First-principles data

Cu3Au8Zn2 (Cmmm, No. 65) by DFT-r2SCAN → ε2 at 3 eV excluding the intraband (Drude) term 8.0, ε2 at 5 eV excluding the intraband (Drude) term 4.6
YZrTe4 (P2/m, No. 10) by r2SCAN+rVV10 → average Bader volume of Y 16.0 Å^3, average Bader volume of Zr 15.2 Å^3, average Bader volume of Te 41.2 Å^3
Sr5Rh3 (P63/mcm, No. 193) by DFT-r2SCAN → ε2 at 0.5 eV excluding the intraband (Drude) term 43, ε2 at 0.75 eV excluding the intraband (Drude) term 38, ε2 at 1 eV excluding the intraband (Drude) term 23, ε2 at 1.25 eV excluding the intraband (Drude) term 22, ε2 at 1.5 eV excluding the intraband (Drude) term 20, ε2 at 2 eV excluding the intraband (Drude) term 12
Mg5AuIn4 (P4/mmm) by DFT-r2SCAN → mean atomic volume 21.7 Å³/atom
Ba3FeGe5O14 (C2, No. 5) by r2SCAN+U → hole effective mass along [001] 4.7 mₑ
Ni4Pt7Al (P-1) by DFT-r2SCAN → Ni–Ni nearest-neighbor distance 2.58 Å, first-neighbor distance r(Pt–Al) 2.59 Å, first-neighbor distance r(Ni–Pt) 2.61 Å, Pt–Pt nearest-neighbor distance 2.62 Å
Cs2KVF6 (R-3m, No. 166) by r2SCAN+U → B/G ratio 2.08, vl 3.95 km/s, transverse sound velocity 2.14 km/s, vm 2.38 km/s, T_Debye 268 K, lower limit of lattice thermal conductivity 0.65 W m⁻¹ K⁻¹
Fe5Zn3 (Cmmm) by DFT-r2SCAN (remark: metallic, and in good metals electrons carry most of the heat) → B/G ratio 2.81, vl 5.15 km/s, transverse sound velocity 2.53 km/s, vm 2.84 km/s, T_Debye 366 K, lower limit of lattice thermal conductivity 1.1 W m⁻¹ K⁻¹
SrPtAgGa2 (P4/nmm) by DFT-r2SCAN → density of electronic states at εF 0.48 per eV per atom
Pb5TeO8 (P21/c, No. 14) by DFT-r2SCAN → Te 5p electron count per atom (filled states) 1.3, barycentre of the filled part of the Te 5p band referenced to the valence band edge Ev -5.32 eV, O 2p electron count per atom (filled states) 5.0, barycentre of the filled part of the O 2p band referenced to the valence band edge Ev -2.51 eV
BaIn2O4 (P21/c, No. 14) by DFT-r2SCAN → C11 208 GPa, C12 73.9 GPa, C13 73.1 GPa, C22 225 GPa, C23 99.6 GPa, C33 209 GPa
Sr2Pd4Ga3Al (P-4m2, No. 115) by DFT-r2SCAN → ε2 at 0.5 eV excluding the intraband (Drude) term 102, ε2 at 0.75 eV excluding the intraband (Drude) term 63, ε2 at 1 eV excluding the intraband (Drude) term 33, ε2 at 1.25 eV excluding the intraband (Drude) term 23, ε2 at 1.5 eV excluding the intraband (Drude) term 18, ε2 at 2 eV excluding the intraband (Drude) term 10